DFT results

With SCAN, we obtain for the (010) surface of In2GaAsSb2 [Imm2] (20.2 Å film) (remark: doubtful: it includes the strain energy of another functional's geometry) a surface energy per unit area of 0.49 J m⁻².
Calculations on the PtNiAl2(100) surface [Pmn2_1] (8.2 Å film) with PET-OMAD-S (machine-learned potential) yield a surface energy per unit area of 1.77 J m⁻².
With Stillinger-Weber (force field), we obtain for the (10-10) surface of Cd6Te5Se [P31m] (6.9 Å film) a surface energy per unit area of 0.60 J m⁻².
Calculations on the (001) facet of ferruccite (NaBF4) [Cmcm] (3.5 Å film) with DFT-PBEsol (remark: doubtful: it includes the strain energy of another functional's geometry) yield a surface energy per unit area of 0.13 J m⁻².
With WC, we obtain for the ordered GaAs0.8Sb0.2(11-20) surface [R3m] (6.1 Å film) (remark: doubtful: it includes the strain energy of another functional's geometry) a surface energy per unit area of 0.66 J m⁻².
With PBEsol+D3, we obtain for the Ga2AlPAs2(11-20) surface [P3m1] (5.9 Å film) (remark: doubtful: it includes the strain energy of another functional's geometry) a surface energy per unit area of 1.01 J m⁻².
With revPBE+D3(BJ), we obtain for the Hg2ZnTe3(010) surface [Imm2] (13.7 Å film) (remark: doubtful: it includes the strain energy of another functional's geometry) a surface energy per unit area of 0.34 J m⁻².
With DFT-PBE, we obtain for the W3SiGe5(010) surface [Fmm2] (14.1 Å film) a surface energy per unit area of 1.61 J m⁻².
With r2SCAN+rVV10, we obtain for the TiO2-B(001) surface (12.5 Å film) (remark: doubtful: it includes the strain energy of another functional's geometry) a surface energy per unit area of 0.78 J m⁻². When TiO2 (rutile, P42/mnm) is measured, the mean surface energy is 2.2 J/m² (calorimetry).
With revTPSS, we obtain for the Ga2AlAsSb2(100) surface [Imm2] (8.6 Å film) (remark: doubtful: it includes the strain energy of another functional's geometry) a surface energy per unit area of 0.54 J m⁻².
Calculations on the zinc-blende BP(110) surface (20.8 Å film) with DFT-PBEsol yield a surface energy per unit area of 2.21 J m⁻².
With SevenNet-l3i5 (machine-learned potential), we obtain for the (11-20) surface of Sn4GeSeTe4 [R3m] (4.3 Å film) a surface energy per unit area of 0.15 J m⁻².